Calculated properties

According to ωB97X-D3(BJ), gaseous SnCl4(NH3)⁻ (doublet, anion of: amminetetrachlorotin) has a Sn-Cl distance (center to ligand) of 2.506 Å, a Sn-N distance of 2.241 Å, a smallest Cl-Sn-Cl angle of 89 degrees, a largest Cl-Sn-Cl angle of 167 degrees, a smallest Cl-Sn-N angle of 83 degrees and a largest Cl-Sn-N angle of 84 degrees.
At the r²SCAN ΔSCF level, a Ga atom (neighbours O at 1.81, 1.82, 1.88 and 1.92 Å; nearest metal Zn at 3.05 Å; 2.86 Å from the defect) at interstitial H (charge +1; as a hydroxyl; nearest metals Zn at 2.5 Å, In at 2.6 Å, Ga at 2.9 Å, Zn at 2.9 Å and Zn at 3.1 Å) in amorphous InGaZnO$_4$ cooled from the melt at 3 K/ps (remark: not checked against measurements; a learned potential made the glass; includes a lasting rearrangement of the glass; without the cell's charged background, about 0.2 eV higher per unit of positive charge) shows a core-level Ga 2p binding-energy shift (relative to its element's mean in the defect-free film) of 0.05 eV.
According to ωB97M-V//ωB97X-D3(BJ), the dissociation of an isolated MoO$_2$Cl$_2$(AsH$_3$) molecule into MoOCl$_2$(AsH$_3$) and O⁻ upon capture of a free electron (remark: not checked against measurements; far from the other functionals; a ground state's spin is unsure) has a thermochemical threshold energy at 0 K of 3.75 eV.
At the r²SCAN+rVV10 level, polar orthorhombic (Pca21) ZrO2 with Ce on 6.25% of the cation sites ((001) film at +1% biaxial strain, one quasi-random Zr30Ce2O64 cell, single domain, axis 1 the long one and 3 along the polarization as counted from fluorite) (remark: not checked against measurements) shows an elastic constant C11 of 312 GPa, an elastic constant C22 of 370 GPa, an elastic constant C33 of 352 GPa, an elastic constant C23 of 118 GPa, an elastic constant C13 of 93 GPa and an elastic constant C12 of 114 GPa.
According to ωB97X-D3(BJ), gaseous SiMe2(SMe)⁻ (singlet, anion of: (methanethiolato)dimethylsilicon) has a Si-C distance (center to ligand) of 1.942 Å, a Si-S distance of 2.244 Å, a C-Si-C angle of 98 degrees and a C-Si-S angle of 100 degrees.
According to DFT-r2SCAN, an In atom (bonded to 6 O; 2.87 Å from the defect) at interstitial H (charge +1; as a hydroxyl; nearest metals In at 2.7 Å, In at 2.8 Å, In at 2.9 Å, In at 3.0 Å and In at 3.1 Å) in amorphous In-Ga-Zn oxide (In:Ga:Zn = 4:1:1) (remark: not checked against measurements; a learned potential made the glass; includes a lasting rearrangement of the glass; without the cell's charged background, about 0.2 eV higher per unit of positive charge; with the core hole its sign may differ) has an initial-state In 1s binding-energy shift (relative to its element's mean in the defect-free film) of -0.05 eV and an initial-state In 1s binding-energy shift (relative to the same atom without the defect) of 0.02 eV.
At the LAK + defect scattering theory level, Mo on Ti's site in TiSi2 [Fddd] (with a the shortest axis and c the longest) (remark: not checked against measurements) shows a residual resistivity in the dilute limit (averaged over directions) of 7.21 μΩ cm per at.%.
According to HSE06 on r²SCAN geometries, the recoil ejection of GeH2 from the surface of (100)-oriented Si$_{0.5}$Ge$_{0.5}$ (2×1 reconstruction, starting termination of one H per dimer atom, subsequent HF uptake of 3.3 nm⁻²) (whole GeH$_2$ group kicked along the outward surface normal, 2 Ge–Si bonds to the surface, group's Ge atom 3.16 Å below the topmost atom, 1.22 nm² cell, 0 K) (remark: not checked against measurements) has a frozen-atom removal energy (to take neutral GeH2 far away with every atom frozen) of 4.55 eV.
At the r²SCAN ΔSCF level, Mg on Ga's site next to interstitial H in β-Ga2O3 [C2/m] (charge 0, on the Ga site with 6 O at 1.94 to 2.07 Å, atom: O with 2 Ga at 1.80 to 1.91 Å and 1 Mg at 2.00 Å, 2.0 Å from the defect) (remark: such values missed their lab check) shows a core-level O 1s binding-energy shift (relative to the same site in the perfect crystal) of -0.57 eV, a core-level O 1s binding-energy shift (relative to the mean over O's sites in the perfect crystal) of -0.79 eV, an initial-state part of the O 1s shift (relative to the same site in the perfect crystal) of -0.71 eV and a final-state (screening) part of the O 1s shift (relative to the same site in the perfect crystal) of 0.14 eV.
At the DFT-r2SCAN level, Pt on Rh's site at the intrinsic stacking fault on (111) in Rh [Fm-3m] (remark: not checked against measurements) shows a segregation energy (on the site nearest the fault plane, negative if bound) of 0.030 eV and a segregation energy (on the lowest site near the fault, negative if bound) of 0.007 eV.
At the RPBE//rev-vdW-DF2 level, AlF2 adsorbed on Al-terminated Al3Ti(110) (remark: the same calculation in rev-vdW-DF2 missed its lab check) shows a formation energy (against Al(s), HF(g) and H2(g)) of -3.35 eV.
At the HSE06-D3(BJ)//r²SCAN+rVV10 level, tricarbonyl(trimethylenemethane)ruthenium adsorbed on a full inhibitor layer of trimethoxy(propyl)silane (bound by Si(nPr)(OMe)3 + H* → SiC5H13O2* + CH4O; 2.5 per nm²) on amorphous HfO2 with 6.7 OH per nm² (1.19 nm² cell) (remark: not checked against measurements; one patch of a glass that a learned potential made) shows a molecular adsorption energy (negative if bound) of -0.51 eV.
According to transition-state theory on ωB97M-V//r²SCAN+rVV10, the reaction OH* + BuCCH → C6H9* + H2O (BuCCH = 1-hexyne) on non-crystalline Al$_2$O$_3$ with 7.2 surface OH groups per square nanometer (supercell area 1.11 nm², p$_{gas}$ = 10 Pa) (remark: r2SCAN+rVV10 missed its lab check on sticking probabilities; includes a surface proton's move; one patch of a glass that a learned potential made; the slab has a lower form) has a log10 of the net rate per site in s⁻¹, ignoring competing reactions (150 °C) of -11.9, a log10 of the net rate per site in s⁻¹, ignoring competing reactions (250 °C) of -9.3, a log10 of the net rate per site in s⁻¹, ignoring competing reactions (350 °C) of -7.5 and a log10 of the net rate per site in s⁻¹, ignoring competing reactions (450 °C) of -6.2.
According to RPBE, Mo self-diffusion (bulk) (remark: the same calculation in r2SCAN missed its lab check) has an activation energy including any defect formation of 3.96 eV.
At the HSE06 on r²SCAN+rVV10 geometries level, the (11$\bar{2}$0) 180° domain wall in R3c LiNbO$_3$ (Y wall at +3% equibiaxial strain transverse to P$_s$) (remark: not checked against measurements) shows a calculated band gap (of a single domain, on the supercell's k-mesh) of 4.9 eV, a calculated band gap (with the walls, on the supercell's k-mesh) of 4.5 eV, a valence band edge relative to a single domain's of 0.05 eV and a conduction band edge relative to a single domain's of -0.43 eV.
At the DFT-r2SCAN level, an O atom (bonded to 2 In and 2 Zn; 3.23 Å from the defect) at an O vacancy (charge 0; the missing O was bonded to 4 In; nearest metals In at 1.7 Å, In at 1.8 Å, In at 2.5 Å, Zn at 2.9 Å and In at 2.9 Å) in amorphous In-Zn oxide (In:Zn = 1:2) (remark: not checked against measurements; a learned potential made the glass; includes a lasting rearrangement of the glass; with the core hole its sign may differ) shows an initial-state O 1s binding-energy shift (relative to its element's mean in the defect-free film) of 0.40 eV and an initial-state O 1s binding-energy shift (relative to the same atom without the defect) of 0.17 eV.
According to ωB97M-V//ωB97X-D3(BJ), the gas-phase proton-transfer reaction AlH(CH$_3$)$_2$ + N$_2$H$_4$ → Al(NH$_2$NH)(CH$_3$)$_2$ + H$_2$ has a Eckart tunneling factor at the highest transition state (100 °C) of 1.6, a Eckart tunneling factor at the highest transition state (200 °C) of 1.4, a Eckart tunneling factor at the highest transition state (300 °C) of 1.3 and a Eckart tunneling factor at the highest transition state (400 °C) of 1.2.
According to PBE0-D3(BJ)//ωB97X-D3(BJ), the dissociation of an isolated RhI$_2$ molecule into RhI and I⁻ upon capture of a free electron (remark: not checked against measurements; a ground state's spin is unsure) has a thermochemical threshold energy at 0 K of -0.86 eV.
At the TASK on r²SCAN geometries level, 3C-SiC (space group F-43m) doped with 3.0×10²¹ cm⁻³ Sb occupying 6.25% of the Si sites (neutral dopants on a regular lattice, r2SCAN cell of the dopant-free crystal, SOC off) (remark: not checked against measurements) shows a band velocity relative to the undoped band's (corrected for the array's band folding, at the Fermi surface) of 0.99, a spectral weight kept by the unfolded band (at the Fermi surface) of 99 %, a share of the band on Sb (at the Fermi surface) of 14 % and a share of the band on the replaced atom before doping (at the Fermi surface) of 4.7 %.
At the r²SCAN+rVV10//rev-vdW-DF2 level, SiClF$_2$* on Si-terminated PtSi(011) (setting with b < a < c) (remark: the same calculation in rev-vdW-DF2 missed its lab check) shows a formation energy (against HF(g), SiH4(g), HCl(g) and H2(g)) of -4.61 eV.
At the optB88-vdW//rev-vdW-DF2 level, SiCl$_4$(ads) on CoSi$_2$(110) with Co/Si termination (remark: the same calculation in rev-vdW-DF2 missed its lab check on binding energies) shows a harmonic free energy of adsorption at 10 Pa (200 °C) of 0.64 eV, a harmonic free energy of adsorption at 10 Pa (300 °C) of 0.87 eV and a harmonic free energy of adsorption at 10 Pa (400 °C) of 1.09 eV.
According to DD-PBE0 on HSE06 geometries, a B$_{\mathrm{C}}$-B$_{\mathrm{C}}$ pair in 4H-silicon carbide [P6$_3$mc, hexagonal] (4H polytype, charge -1, spin 1/2, on the quasi-cubic site of C and the quasi-cubic site of C, about Cs symmetry, nucleus: Si with 4 C at 1.88 to 1.89 Å, 4.78 Å from the atom with the most spin, mean of 2 alike) (remark: the isotropic part lacks core polarization) has an isotropic ²⁹Si hyperfine coupling a of -5.48 MHz and an axial ²⁹Si hyperfine coupling b (A∥ = a + 2b) of -1.59 MHz.
According to ωB97M-V/SMD//B3LYP-D4 with no outer waters, [Ru(H$_2$O)$_6$]^3+ + CH$_3$O$_3$S^- <=> [Ru(CH$_3$O$_3$S)(H$_2$O)$_5$]^2+ + H$_2$O (aqueous) (ligand, in any protonation state: methanesulfonate) (remark: this method missed its lab check; the method's mean absolute error on like measurements is 8.1 log units) has a log10 of the binding constant at 25 °C of 6.3 and a standard Gibbs energy of reaction at 25 °C of -35.8 kJ/mol.
According to r²SCAN-D4//ωB97X-D3(BJ), gaseous B(NH2)2 (name: diamidoboron) (remark: not checked against measurements) has a vertical ionization energy of 7.91 eV, an adiabatic ionization energy of 5.95 eV, an adiabatic electron affinity of -0.13 eV and an anion vertical detachment energy of 0.05 eV.